Calculated properties

PBEsol run on ordered Sn0.25Si0.75 (P21/m) finished: mean atomic volume = 22.9 Å³ per atom